Simulation summary

When an In atom (bonded to 6 O; to 5 O without the defect; 3.84 Å from the defect) at an O vacancy (charge +2; the missing O was bonded to 4 In; nearest metals In at 2.2 Å, In at 2.3 Å, In at 2.3 Å, In at 2.7 Å and In at 3.6 Å) in amorphous In2O3 is calculated with HSE06 on r2SCAN geometries (remark: such values missed their lab check, which had only other elements; a learned potential made the glass; includes a lasting rearrangement of the glass; the sign means little, as η is near 1), the C_Q (e²qQ/h) of ¹¹⁵In is -201 MHz.
When an In atom (bonded to 5 O at 2.04 to 2.23 Å) in In-Ga-Zn oxide (amorphous, 3:1:2 metal atomic ratio) (defect-free, quenched sample 3) is calculated with r2SCAN with semicore states (remark: such values missed their lab check, which had only other elements; a learned potential made the glass), the C_Q (e²qQ/h) of ¹¹⁵In is 408 MHz.
We ran r2SCAN with semicore states on an In atom (bonded to 5 O at 2.01 to 2.30 Å) in amorphous InGaZnO4 with a low mass density of 5.24 g cm⁻³ (defect-free, quenched sample 6) (remark: such values missed their lab check, which had only other elements; a learned potential made the glass) and found that its C_Q (e²qQ/h) of ¹¹⁵In is -353 MHz.
When an In atom (bonded to 5 O; 3.46 Å from the defect) at interstitial H (charge +1; as a hydroxyl; nearest metals Zn at 2.4 Å, Zn at 2.5 Å, In at 2.8 Å, Ga at 3.0 Å and In at 3.1 Å) in In-Ga-Zn oxide (amorphous, 2:1:2 metal atomic ratio) is calculated with r²SCAN (remark: such values missed their lab check, which had only other elements; a learned potential made the glass), the C_Q (e²qQ/h) of ¹¹⁵In is 155 MHz and the EFG asymmetry parameter η is 0.58.
We ran HSE06 on r2SCAN geometries on an In atom (bonded to 5 O; 3.78 Å from the defect) at interstitial H (charge -1; as a hydroxyl; nearest metals In at 2.6 Å, In at 2.8 Å, In at 2.9 Å, Ga at 3.0 Å and In at 3.1 Å) in In-Ga-Zn oxide (amorphous, 2:2:1 metal atomic ratio) (remark: such values missed their lab check, which had only other elements; a learned potential made the glass; the structure isn't a minimum in HSE06; metals trap two of the electrons, and in HSE06 such forms are almost never as stable as charge +1; includes a lasting rearrangement of the glass) and found that its C_Q (e²qQ/h) of ¹¹⁵In is 158 MHz.
We ran HSE06 on r2SCAN geometries on an In atom (bonded to 5 O at 2.05 to 2.31 Å) in In-Ga-Zn oxide (amorphous, 4:1:1 metal atomic ratio) (defect-free, quenched sample 1) (remark: such values missed their lab check, which had only other elements; a learned potential made the glass) and found that its C_Q (e²qQ/h) of ¹¹⁵In is 241 MHz.
We ran r²SCAN on an In atom (bonded to 5 O; 3.77 Å from the defect) at interstitial H (charge -1; as H on metal; nearest metals In at 2.1 Å, In at 2.2 Å, In at 2.2 Å, In at 2.9 Å and Zn at 2.9 Å) in In-Ga-Zn oxide (amorphous, 5:1:6 metal atomic ratio) (remark: such values missed their lab check, which had only other elements; a learned potential made the glass; usually not the lowest form at this charge) and found that its C_Q (e²qQ/h) of ¹¹⁵In is 189 MHz and its EFG asymmetry parameter η is 0.67.
When an In atom (bonded to 6 O at 2.12 to 2.37 Å) in amorphous In-Zn oxide (In:Zn = 2:1) (defect-free, quenched sample 2) is calculated with LAK on r2SCAN geometries (remark: such values missed their lab check, which had only other elements; a learned potential made the glass), the C_Q (e²qQ/h) of ¹¹⁵In is 241 MHz.
When an In atom (bonded to 5 O; to 6 O without the defect; 2.56 Å from the defect) at interstitial H (charge -1; as a hydroxyl; nearest metals In at 2.6 Å, In at 2.6 Å, In at 2.6 Å, In at 2.8 Å and In at 3.1 Å) in In-Ga-O in the amorphous phase (In:Ga at. ratio 3:1) is calculated with HSE06 on r2SCAN geometries (remark: such values missed their lab check, which had only other elements; a learned potential made the glass; it may ionize in a larger cell; metals trap two of the electrons, and in HSE06 such forms are almost never as stable as charge +1; includes a lasting rearrangement of the glass), the C_Q (e²qQ/h) of ¹¹⁵In is -232 MHz.
When an In atom (bonded to 6 O; 3.63 Å from the defect) at interstitial H (charge -1; as H on metal; nearest metals In at 1.9 Å, In at 1.9 Å, In at 2.8 Å, In at 3.0 Å and In at 3.3 Å) in amorphous In-Ga oxide (In:Ga = 2:1) is calculated with r²SCAN (remark: such values missed their lab check, which had only other elements; a learned potential made the glass; usually not the lowest form at this charge; includes a lasting rearrangement of the glass), the C_Q (e²qQ/h) of ¹¹⁵In is -163 MHz and the EFG asymmetry parameter η is 0.87.
When an In atom (bonded to 6 O; 2.65 Å from the defect) at interstitial H (charge -1; as a hydroxyl; nearest metals In at 2.4 Å, In at 2.7 Å, In at 2.7 Å, In at 2.8 Å and In at 3.0 Å) in In-Ga-O in the amorphous phase (In:Ga at. ratio 1:2) is calculated with HSE06 on r2SCAN geometries (remark: such values missed their lab check, which had only other elements; a learned potential made the glass; it may ionize in a larger cell; metals trap two of the electrons, and in HSE06 such forms are almost never as stable as charge +1; includes a lasting rearrangement of the glass), the C_Q (e²qQ/h) of ¹¹⁵In is -196 MHz.
We ran r²SCAN on an In atom (bonded to 6 O; 3.95 Å from the defect) at an O vacancy holding two H (charge +2; as one H on metal and a hydroxyl; the missing O was bonded to 3 In and 1 Zn; nearest metals Zn at 1.9 Å, In at 2.2 Å, In at 2.2 Å, In at 2.7 Å and Zn at 3.3 Å) in In-Zn-O in the amorphous phase (In:Zn at. ratio 1:1) (remark: such values missed their lab check, which had only other elements; a learned potential made the glass; the structure isn't a minimum in HSE06) and found that its C_Q (e²qQ/h) of ¹¹⁵In is -171 MHz and its EFG asymmetry parameter η is 0.22.
We ran HSE06 on r2SCAN geometries on an In atom (neighbours O at 2.05, 2.05, 2.11, 2.28 and 2.31 Å; nearest metal Zn at 3.06 Å; 2.58 Å from the defect) at an O vacancy (charge +2; the missing O was bonded to 2 In and 1 Zn; nearest metals In at 2.1 Å, Zn at 2.2 Å, In at 2.6 Å, In at 3.3 Å and In at 3.4 Å) in amorphous In-Ga-Zn oxide (In:Ga:Zn = 10:1:1) (remark: such values missed their lab check, which had only other elements; a learned potential made the glass) and found that its C_Q (e²qQ/h) of ¹¹⁵In is 450 MHz and its EFG asymmetry parameter η is 0.80.
We ran HSE06 on r2SCAN geometries on an In atom (bonded to 6 O; 3.46 Å from the defect) at interstitial H (charge -1; as a hydroxyl; nearest metals Zn at 2.5 Å, Zn at 2.5 Å, Zn at 2.5 Å, Ga at 3.2 Å and Ga at 3.2 Å) in In-Ga-Zn oxide (amorphous, 1:2:1 metal atomic ratio) (remark: such values missed their lab check, which had only other elements; a learned potential made the glass; metals trap two of the electrons, and in HSE06 such forms are almost never as stable as charge +1; includes a lasting rearrangement of the glass) and found that its C_Q (e²qQ/h) of ¹¹⁵In is -199 MHz.
We ran LAK on r2SCAN geometries on an In atom (with a share of the trapped electrons; neighbours O at 2.13, 2.17 and 2.24 Å; nearest metal Zn at 2.61 Å; 1.51 Å from the defect) at an O vacancy (charge 0; the missing O was bonded to 1 In, 1 Ga and 2 Zn; nearest metals In at 1.5 Å, Zn at 2.2 Å, Zn at 2.3 Å, Ga at 2.7 Å and Zn at 3.5 Å) in In-Ga-Zn oxide (amorphous, 1:1:2 metal atomic ratio) (remark: such values missed their lab check, which had only other elements; a learned potential made the glass) and found that its C_Q (e²qQ/h) of ¹¹⁵In is -406 MHz and its EFG asymmetry parameter η is 0.57.
We ran r2SCAN with semicore states on an In atom (bonded to 5 O at 2.06 to 2.43 Å) in In-Ga-Zn oxide (amorphous, 2:1:1 metal atomic ratio) (defect-free, quenched sample 3) (remark: such values missed their lab check, which had only other elements; a learned potential made the glass) and found that its C_Q (e²qQ/h) of ¹¹⁵In is 259 MHz.
We ran HSE06 on r2SCAN geometries on an In atom (bonded to 6 O at 2.09 to 2.36 Å) in In-Ga-Zn oxide (amorphous, 2:3:1 metal atomic ratio) (defect-free, quenched sample 2) (remark: such values missed their lab check, which had only other elements; a learned potential made the glass) and found that its C_Q (e²qQ/h) of ¹¹⁵In is 135 MHz.
When an In atom (bonded to 5 O at 2.09 to 2.25 Å) in amorphous In-Ga-Zn oxide (In:Ga:Zn = 3:1:1) (defect-free, quenched sample 3) is calculated with HSE06 on r2SCAN geometries (remark: such values missed their lab check, which had only other elements; a learned potential made the glass), the C_Q (e²qQ/h) of ¹¹⁵In is -203 MHz.
When an In atom (bonded to 5 O; 3.66 Å from the defect) at an O vacancy holding two H (charge 0; as two H on metals; the missing O was bonded to 1 In and 3 Zn; nearest metals Zn at 2.1 Å, Zn at 2.1 Å, Zn at 2.3 Å, In at 2.3 Å and Zn at 3.2 Å) in In-Zn-O in the amorphous phase (In:Zn at. ratio 1:3) is calculated with LAK on r2SCAN geometries (remark: such values missed their lab check, which had only other elements; a learned potential made the glass; the sign means little, as η is near 1), the C_Q (e²qQ/h) of ¹¹⁵In is -162 MHz.
When an In atom (bonded to 6 O; 2.92 Å from the defect) at interstitial H (charge -1; as H on metal; nearest metals Zn at 1.6 Å, In at 2.1 Å, In at 2.9 Å, In at 3.0 Å and In at 3.1 Å) in In-Ga-Zn oxide (amorphous, 4:2:3 metal atomic ratio) is calculated with LAK on r2SCAN geometries (remark: such values missed their lab check, which had only other elements; a learned potential made the glass; usually not the lowest form at this charge), the C_Q (e²qQ/h) of ¹¹⁵In is -123 MHz.
When an In atom (bonded to 5 O and 1 H; to 5 O without the defect; 2.00 Å from the defect) at an O vacancy holding one H (charge +1; as H on metal; the missing O was bonded to 4 In; nearest metals In at 2.2 Å, In at 2.3 Å, In at 2.5 Å, In at 2.7 Å and Zn at 2.9 Å) in In-Zn-O in the amorphous phase (In:Zn at. ratio 5:1) is calculated with HSE06 on r2SCAN geometries (remark: such values missed their lab check, which had only other elements; a learned potential made the glass), the C_Q (e²qQ/h) of ¹¹⁵In is -64 MHz.
We ran LAK on r2SCAN geometries on an In atom (bonded to 4 O and 1 H; to 5 O without the defect; 1.98 Å from the defect) at interstitial H (charge -1; as H on metal; nearest metals Ga at 1.8 Å, In at 2.0 Å, In at 2.7 Å, In at 3.1 Å and In at 3.4 Å) in amorphous In-Ga oxide (In:Ga = 1:1) (remark: such values missed their lab check, which had only other elements; a learned potential made the glass; usually not the lowest form at this charge; includes a lasting rearrangement of the glass) and found that its C_Q (e²qQ/h) of ¹¹⁵In is -276 MHz.
When an In atom (bonded to 5 O; 3.46 Å from the defect) at an O vacancy holding one H (charge +1; as H on metal; the missing O was bonded to 3 In and 1 Zn; nearest metals Zn at 1.8 Å, In at 2.2 Å, In at 2.3 Å, In at 2.5 Å and In at 3.6 Å) in In-Ga-Zn oxide (amorphous, 5:1:3 metal atomic ratio) is calculated with r²SCAN (remark: such values missed their lab check, which had only other elements; a learned potential made the glass), the C_Q (e²qQ/h) of ¹¹⁵In is -327 MHz and the EFG asymmetry parameter η is 0.39.